Simulation summary

r2SCAN run on Zr3Ni4Si2 [P-62m] (remark: metallic, and in good metals electrons carry most of the heat) finished: K/G = 2.43, longitudinal wave speed c_L = 6.09 km s⁻¹, sound velocity v_T (shear mode) = 3.14 km s⁻¹, average speed of sound = 3.52 km s⁻¹, θ_D = 427 K, minimum phonon thermal conductivity = 1.1 W/mK
r2SCAN run on ScTi2Co3 [#123] (remark: metallic, and in good metals electrons carry most of the heat) finished: K/G = 1.65, longitudinal wave speed c_L = 6.38 km s⁻¹, sound velocity v_T (shear mode) = 3.70 km s⁻¹, average speed of sound = 4.10 km s⁻¹, θ_D = 506 K, minimum phonon thermal conductivity = 1.3 W/mK
r2SCAN run on CaMg14Ti [P-6m2] (remark: metallic, and in good metals electrons carry most of the heat) finished: K/G = 2.49, longitudinal wave speed c_L = 5.59 km s⁻¹, sound velocity v_T (shear mode) = 2.86 km s⁻¹, average speed of sound = 3.20 km s⁻¹, θ_D = 334 K, minimum phonon thermal conductivity = 0.77 W/mK
r2SCAN run on B1 holmium phosphide (remark: metallic, and in good metals electrons carry most of the heat) finished: K/G = 1.38, longitudinal wave speed c_L = 5.03 km s⁻¹, sound velocity v_T (shear mode) = 3.06 km s⁻¹, average speed of sound = 3.38 km s⁻¹, θ_D = 357 K, minimum phonon thermal conductivity = 0.78 W/mK
r2SCAN run on BaLaAu [I4mm] (remark: metallic, and in good metals electrons carry most of the heat) finished: K/G = 2.44, longitudinal wave speed c_L = 2.59 km s⁻¹, sound velocity v_T (shear mode) = 1.33 km s⁻¹, average speed of sound = 1.49 km s⁻¹, θ_D = 133 K, minimum phonon thermal conductivity = 0.26 W/mK
r2SCAN run on Ba8In2P [#12] (remark: metallic, and in good metals electrons carry most of the heat) finished: K/G = 2.24, longitudinal wave speed c_L = 2.21 km s⁻¹, sound velocity v_T (shear mode) = 1.17 km s⁻¹, average speed of sound = 1.31 km s⁻¹, θ_D = 103 K, minimum phonon thermal conductivity = 0.18 W/mK
r2SCAN+rVV10 run on Y2SnTe [I41/amd] (remark: metallic, and in good metals electrons carry most of the heat) finished: K/G = 1.64, longitudinal wave speed c_L = 4.30 km s⁻¹, sound velocity v_T (shear mode) = 2.49 km s⁻¹, average speed of sound = 2.77 km s⁻¹, θ_D = 266 K, minimum phonon thermal conductivity = 0.54 W/mK
r2SCAN run on Ca2Pt3AuAl4 [P-4m2] (remark: metallic, and in good metals electrons carry most of the heat) finished: K/G = 5.03, longitudinal wave speed c_L = 4.01 km s⁻¹, sound velocity v_T (shear mode) = 1.59 km s⁻¹, average speed of sound = 1.80 km s⁻¹, θ_D = 201 K, minimum phonon thermal conductivity = 0.56 W/mK
r2SCAN run on ScIrSn2 [#63] (remark: metallic, and in good metals electrons carry most of the heat) finished: K/G = 3.06, longitudinal wave speed c_L = 4.24 km s⁻¹, sound velocity v_T (shear mode) = 2.02 km s⁻¹, average speed of sound = 2.28 km s⁻¹, θ_D = 248 K, minimum phonon thermal conductivity = 0.62 W/mK
r2SCAN run on Ca6ZnIn [#139] (remark: metallic, and in good metals electrons carry most of the heat) finished: K/G = 1.46, longitudinal wave speed c_L = 4.27 km s⁻¹, sound velocity v_T (shear mode) = 2.56 km s⁻¹, average speed of sound = 2.83 km s⁻¹, θ_D = 258 K, minimum phonon thermal conductivity = 0.49 W/mK
r2SCAN run on YMg2Cu2 [I4/mmm] (remark: metallic, and in good metals electrons carry most of the heat) finished: K/G = 2.74, longitudinal wave speed c_L = 4.69 km s⁻¹, sound velocity v_T (shear mode) = 2.32 km s⁻¹, average speed of sound = 2.61 km s⁻¹, θ_D = 289 K, minimum phonon thermal conductivity = 0.72 W/mK
r2SCAN run on Li3SrMnN3 [#148] finished: K/G = 1.34, longitudinal wave speed c_L = 6.86 km s⁻¹, sound velocity v_T (shear mode) = 4.20 km s⁻¹, average speed of sound = 4.63 km s⁻¹, θ_D = 609 K, minimum phonon thermal conductivity = 1.7 W/mK
r2SCAN run on LaRh2GeSi [I4mm] (remark: metallic, and in good metals electrons carry most of the heat) finished: K/G = 1.66, longitudinal wave speed c_L = 5.31 km s⁻¹, sound velocity v_T (shear mode) = 3.07 km s⁻¹, average speed of sound = 3.41 km s⁻¹, θ_D = 386 K, minimum phonon thermal conductivity = 0.92 W/mK
r2SCAN+U run on BaFeSn2F8 [#2] finished: K/G = 2.45, longitudinal wave speed c_L = 3.75 km s⁻¹, sound velocity v_T (shear mode) = 1.93 km s⁻¹, average speed of sound = 2.16 km s⁻¹, θ_D = 253 K, minimum phonon thermal conductivity = 0.66 W/mK
r2SCAN run on ZrFe6Sn6 [#191] (remark: metallic, and in good metals electrons carry most of the heat) finished: K/G = 1.71, longitudinal wave speed c_L = 4.90 km s⁻¹, sound velocity v_T (shear mode) = 2.81 km s⁻¹, average speed of sound = 3.12 km s⁻¹, θ_D = 360 K, minimum phonon thermal conductivity = 0.88 W/mK
r2SCAN run on TaGa2 [#63] (remark: metallic, and in good metals electrons carry most of the heat) finished: K/G = 1.56, longitudinal wave speed c_L = 5.05 km s⁻¹, sound velocity v_T (shear mode) = 2.97 km s⁻¹, average speed of sound = 3.29 km s⁻¹, θ_D = 388 K, minimum phonon thermal conductivity = 0.96 W/mK
r2SCAN+rVV10 run on RhTe6Cl3 [#167] finished: K/G = 3.11, longitudinal wave speed c_L = 2.52 km s⁻¹, sound velocity v_T (shear mode) = 1.19 km s⁻¹, average speed of sound = 1.34 km s⁻¹, θ_D = 130 K, minimum phonon thermal conductivity = 0.29 W/mK
r2SCAN run on YZn10Ga2 [#69] (remark: metallic, and in good metals electrons carry most of the heat) finished: K/G = 2.10, longitudinal wave speed c_L = 4.43 km s⁻¹, sound velocity v_T (shear mode) = 2.39 km s⁻¹, average speed of sound = 2.67 km s⁻¹, θ_D = 318 K, minimum phonon thermal conductivity = 0.82 W/mK
r2SCAN run on BaCuF4 [#36] finished: K/G = 2.35, longitudinal wave speed c_L = 4.25 km s⁻¹, sound velocity v_T (shear mode) = 2.22 km s⁻¹, average speed of sound = 2.48 km s⁻¹, θ_D = 304 K, minimum phonon thermal conductivity = 0.82 W/mK
r2SCAN run on NaCeS2 [#166] finished: K/G = 1.59, longitudinal wave speed c_L = 4.52 km s⁻¹, sound velocity v_T (shear mode) = 2.64 km s⁻¹, average speed of sound = 2.93 km s⁻¹, θ_D = 298 K, minimum phonon thermal conductivity = 0.64 W/mK
r2SCAN run on Mn3Ga4 [C2/m] finished: K/G = 1.43, longitudinal wave speed c_L = 4.71 km s⁻¹, sound velocity v_T (shear mode) = 2.83 km s⁻¹, average speed of sound = 3.13 km s⁻¹, θ_D = 377 K, minimum phonon thermal conductivity = 0.94 W/mK
r2SCAN run on MgTiPd6 [#123] (remark: metallic, and in good metals electrons carry most of the heat) finished: K/G = 2.68, longitudinal wave speed c_L = 4.99 km s⁻¹, sound velocity v_T (shear mode) = 2.49 km s⁻¹, average speed of sound = 2.79 km s⁻¹, θ_D = 337 K, minimum phonon thermal conductivity = 0.91 W/mK
r2SCAN run on HfZrMnRh [#99] (remark: metallic, and in good metals electrons carry most of the heat) finished: K/G = 2.29, longitudinal wave speed c_L = 5.12 km s⁻¹, sound velocity v_T (shear mode) = 2.69 km s⁻¹, average speed of sound = 3.01 km s⁻¹, θ_D = 352 K, minimum phonon thermal conductivity = 0.90 W/mK
r2SCAN run on Mn2Pd9Zn [#123] (remark: metallic, and in good metals electrons carry most of the heat) finished: K/G = 3.31, longitudinal wave speed c_L = 4.65 km s⁻¹, sound velocity v_T (shear mode) = 2.16 km s⁻¹, average speed of sound = 2.43 km s⁻¹, θ_D = 295 K, minimum phonon thermal conductivity = 0.83 W/mK